First-principles data

1. adsorbate-free β-Ga2O3(010), F atom (in C5HF6O2; bonded to C; F-C 1.33 Å; one of 3 alike) of reacted hexafluoroacetylacetone (enol) (split into C5HF6O2 (on Ga and O) and H (on O)), adsorbate coverage of 0.73 per nm²: PBEsol ΔSCF on r2SCAN+rVV10 geometries (remark: not checked against measurements; the surface is metastable, as it has a lower form; other products may be lower) core-level F 1s binding-energy shift relative to F bonded to C in gaseous Hhfac, a mean over 3 such atoms -0.37 eV
2. adsorbate-free Ir (111) facet, F atom (bonded to C; one of 6 alike) of intact adsorbed hexafluoroacetylacetone (enol), adsorbate coverage of 0.98 per nm²: r2SCAN ΔSCF on r2SCAN+rVV10 geometries (remark: not checked against measurements) core-level F 1s binding-energy shift (relative to F bonded to C in gaseous Hhfac, a mean over 6 such atoms, after adding the adsorbate-free surface's work function) -2.03 eV, initial-state part of the F 1s shift (relative to F bonded to C in gaseous Hhfac, a mean over 6 such atoms, after adding the adsorbate-free surface's work function) -0.18 eV, final-state (screening) part of the F 1s shift (relative to F bonded to C in gaseous Hhfac, a mean over 6 such atoms, after adding the adsorbate-free surface's work function) -1.85 eV
3. distorted form of the adsorbate-free c-TaN(100) surface, F atom (bonded to W) of intact adsorbed WF6, adsorbate coverage of 0.65 per nm²: RPBE ΔSCF on r2SCAN+rVV10 geometries (remark: not checked against measurements; the thin slab distorts; the surface is metastable, as it has a lower form; a lower magnetic state wasn't used; the slab is probably too thin, so it may be 0.4 eV off; a bond of the surface opens) F 1s binding energy shift relative to F bonded to W in gas-phase WF6 (work function of the adsorbate-free surface added) -6.41 eV
4. cubic CaF2 in No. 225, F_i-Y_Ca complex, charge 0, atom: F with 1 Y at 2.37 Å, 8 F at 2.41 to 2.57 Å and 5 Ca at 2.64 to 2.82 Å, part of the defect: HSE06 ΔSCF on r2SCAN geometries (remark: such values missed their lab check, which had only other elements) ΔBE(F 1s) vs. defect-free bulk -1.42 eV